{"compound": "Mo3NiGe3Si", "space_group": "R3", "system": "(11-20) facet, nonmagnetic calculation", "method": "r2SCAN", "surface energy γ [J/m^2]": 1.7}
{"compound": "BaLu2Te4", "space_group": "Pnma", "system": "start: r²SCAN", "method": "G₀W₀@r²SCAN", "G0W0-corrected r2SCAN minimum direct band gap [eV]": 1.80, "offset of the smallest direct gap above the band gap in G0W0 starting from r2SCAN [eV]": 0.00}
{"compound": "Y3AsSe3", "space_group": "Pm-3m", "method": "r2SCAN", "bulk modulus B_0 [GPa]": 72}
{"compound": "CsSc2Zr2N5", "space_group": "P6_3/mmc", "method": "r2SCAN", "ρ_calc [g/cm^3]": 5.68, "decomposition energy ΔE_d (compound minus competing phases) [meV per atom]": 24, "E_coh [eV per atom]": 6.12}
{"compound": "LaCdSb2", "space_group": "P4/nmm", "method": "r²SCAN+rVV10", "magnetization M [μB/atom]": 0.0}
{"compound": "Ca4YSbTe4", "space_group": "I4/m", "system": "neutral Te vacancy (V_Te)", "method": "r²SCAN+rVV10", "total magnetic moment change ΔM upon vacancy formation [μB]": 0.00}
{"compound": "Ba7I2F12", "space_group": "P-3m1", "system": "(0001) facet", "method": "r2SCAN", "valence band maximum below the vacuum level [eV]": 7.2}
{"compound": "NaBi3O8", "space_group": "C2/m", "system": "(201) facet", "method": "r²SCAN+rVV10", "surface energy γ [J/m^2]": 0.8}
{"compound": "Tb5ZrN6", "space_group": "P6_3/mmc", "method": "r2SCAN", "remark": "4f moments left out; the magnetic order is undecided", "magnetization M [μB/atom]": 0.0}
{"compound": "Hf35TlSn3GeC28Sb10", "space_group": "P3", "method": "r2SCAN", "ΔE_f [eV per atom]": -0.9}
{"compound": "hexagonal Ta2N", "space_group": "P-31m", "system": "(11-21) facet, slab: large", "method": "r2SCAN", "meta-GGA (r2SCAN) adsorption energy for *H [eV]": -1.30, "meta-GGA (r2SCAN) adsorption energy for *N [eV]": -2.94, "difference in adsorption energies (H minus N) at the r²SCAN level [eV]": 1.64}
{"compound": "MnB", "space_group": "Cmcm", "system": "(111) facet", "method": "r2SCAN", "WF [eV]": 4.8}
{"compound": "Na3(OH)Te", "space_group": "R3m", "system": "(11-20) facet", "method": "r²SCAN+rVV10", "valence band maximum below the vacuum level [eV]": 3.4}
{"compound": "CaTe2O5", "space_group": "P4_2/nbc", "system": "(001) facet", "method": "r2SCAN", "surface energy γ [J/m^2]": 0.6}
{"compound": "Sc2B2Cl", "space_group": "P6_3/mmc", "method": "r2SCAN", "ΔE_f [eV per atom]": -1.2}
{"compound": "RuOs", "space_group": "P-6m2", "method": "r2SCAN", "ΔE_f [eV per atom]": 0.0}